First-principles data

| Crystal | Space group | Case | Method | Remark | Result |
|---|---|---|---|---|---|
| Fe$_{3}$Co$_{2}$Al$_{3}$ | R3m, rhombohedral | at 3 GPa | EAM (force field) | - | volume 12.4 Å³ per atom |
| Y$_{2}$PdMn$_{3}$Al$_{4}$ | P-4m2, tetragonal | - | PET-OMat-S (machine-learned potential) | doubtful: it relaxed to a cell whose proportions differ from the given one's by over 8% | shear modulus (Hill average) 29.05 GPa; Young's modulus (Hill average) 75.68 GPa; elastic constant C11 77.84 GPa; elastic constant C12 52.37 GPa; elastic constant C13 54.74 GPa; elastic constant C33 101.9 GPa |
| Sc3Au2Zn2Ge2 | Cm | - | HSE06 | - | volume 18.1 Å³ per atom |
| Co2Ir2NiAg | Amm2 | - | r2SCAN | - | net moment 1.05 μB per atom |
| RhCu$_{7}$ | Fm-3m, cubic | +1% biaxial strain in the (001) plane | LDA | - | calculated band gap 0.00 eV |
| HfAuAg | I4mm, tetragonal | - | r2SCAN | - | volume 18.3 Å³ per atom |
| In$_{3}$AlP$_{3}$As | P3m1, trigonal | -0.75% biaxial strain in the (0001) plane | PBEsol | - | hole mass (harmonic mean over directions) 0.158 m_e; energy relative to the unstrained cell 1.265 meV/atom; mean in-plane stress, positive in tension -1.088 GPa |
| In$_{9}$SnBi$_{2}$ | P4/mmm, tetragonal | +1% biaxial strain in the (001) plane, other dimensions held | PBEsol | - | density of states within about 0.4 eV of the Fermi level 0.513 states/eV per atom |
| MgMnCu2N | P4/mmm | - | MACE-MPA-0 (machine-learned potential) | not the ground state; without LO-TO splitting | top optical phonon 540 cm⁻¹ |
| H$_{4}$Hg$_{2}$N$_{2}$BrCl | Pmm2, orthorhombic | -2.4% biaxial strain in the (001) plane | r2SCAN | - | hole mass (harmonic mean over directions) 0.822 m_e; energy relative to the unstrained cell 2.967 meV/atom; mean in-plane stress, positive in tension -1.138 GPa |
| AgSnGaF6 | P3 | - | LDA | - | calculated band gap 3.56 eV |
| Sr$_{3}$Al$_{2}$O$_{6}$ (tristrontium aluminate) | I4/mmm, tetragonal | +2.4% biaxial strain in the (100) plane, other dimensions held | rigid-ion Morse (force field) | - | energy relative to the unstrained cell 10.54 meV/atom; mean in-plane stress, positive in tension 5.055 GPa |
| Fr3CuAg2As2 | C2/m | - | PET-MAD-S 1.6 (machine-learned potential) | - | shear modulus (Hill average) 6.34 GPa; Young's modulus (Hill average) 17.35 GPa; Poisson's ratio (Hill average) 0.367; longitudinal speed of sound in a polycrystal 2.116 km/s; transverse speed of sound in a polycrystal 0.969 km/s; elastic Debye temperature 100.6 K |
| Sr$_{4}$PBiSe | I4mm, tetragonal | - | vdW-DF-cx | doubtful: the gap is so narrow that the bands may be inverted | mean electron mass 0.06 electron masses |
| cubic vanadium nitride | - | at 12 GPa | r2SCAN | - | density of states within about 0.2 eV of the Fermi level 0.767 states/eV per atom; mean Fermi velocity 4.660 10⁵ m/s |
| Co2WSi2 | I4/mmm | - | HSE06 | - | density of states within about 0.2 eV of the Fermi level 0.364 states/eV per atom; shear modulus (Hill average) 107.7 GPa; Young's modulus (Hill average) 283.3 GPa; elastic constant C11 379.2 GPa; elastic constant C12 203.9 GPa; elastic constant C13 177.0 GPa |
| LuPdAl | Pnma | - | HSE06 | - | calculated band gap 0.00 eV |
| KTaF$_{6}$ (potassium hexafluorotantalate) | R-3m, rhombohedral | - | PET-MAD-S 1.6 (machine-learned potential) | - | volume 16.5 Å³ per atom |
| Al$_{4}$NP$_{2}$Sb | Amm2, orthorhombic | Pm order with 62% unlike pairs | r2SCAN | - | density 3.264 g/cm³; mean distance to the nearest neighbour 2.177 Å |
| Li$_{2}$PtH$_{6}$ (lithium hexahydridoplatinate(IV)) | Fm-3m, cubic | +2% uniaxial strain along [110] | HSE06 | - | density 4.770 g/cm³; mean distance to the nearest neighbour 1.790 Å; shortest distance from H to its first shell of neighbours 1.630 Å; longest distance from H to its first shell of neighbours 1.630 Å; mean transverse strain -0.371 % |
| Ta$_{4}$CrC$_{4}$ | I4/m, tetragonal | - | r2SCAN | doubtful: a missing or small moment may come from starting with too little spin, or none | energy of formation -0.56 eV per atom |
| Ti$_{6}$InGaN$_{2}$ | P4/mmm, tetragonal | - | vdW-DF2 | - | reflectance at 589 nm 58.61 %; refractive index at 589 nm 3.679; extinction coefficient at 589 nm 3.696; refractive index at 193 nm 0.824; extinction coefficient at 193 nm 2.116 |
| Eu$_{3}$Mg$_{4}$Y | P4/mmm, tetragonal | - | HSE06 | - | density of states within about 0.2 eV of the Fermi level 0.725 states/eV per atom; spin polarisation near the Fermi level 16.22 %; shear modulus (Hill average) 15.50 GPa; Young's modulus (Hill average) 38.29 GPa; elastic constant C11 33.36 GPa; elastic constant C12 19.76 GPa |
| C$_{6}$H$_{3}$Cl$_{3}$ | C2/c, monoclinic | -2.4% biaxial strain in the (001) plane | PET-OMat-S+D3(BJ) (machine-learned potential) | - | energy relative to the unstrained cell 0.950 meV/atom; mean in-plane stress, positive in tension -0.397 GPa |
| Ba$_{2}$Ca$_{2}$Zn$_{2}$AsPBi$_{2}$ | Cm, monoclinic | at 3 GPa | PBEsol | - | calculated band gap 0.00 eV |
| In8As7Sb | P-4m2 | - | r2SCAN+D3(BJ)-ATM | doubtful: so small a gap may close between the k-points | calculated band gap 0.05 eV |
| MgMnAu$_{2}$ | Fm-3m, cubic | - | r2SCAN | - | calculated band gap 0.00 eV |
| Pb$_{3}$CdSe$_{4}$ | P4/mmm, tetragonal | -2% biaxial strain in the (100) plane | PBEsol | - | volume 26.4 Å³ per atom |
| CsRbCa$_{2}$Sb$_{2}$ | P4mm, tetragonal | - | DD-r2SCANH | - | calculated smallest direct gap 2.787 eV |
| YScNb$_{2}$Si$_{2}$ | Ima2, orthorhombic | - | HSE06 | - | energy of formation -0.72 eV per atom |
| Cd$_{2}$Zn$_{4}$Se$_{3}$Te$_{3}$ | P3m1, trigonal | - | MS-B86bl | - | mean electron mass 0.08 electron masses |
| Cu$_{2}$CdSnTe$_{4}$ | I-42m, tetragonal | - | PBEsol | - | volume 29.5 Å³ per atom |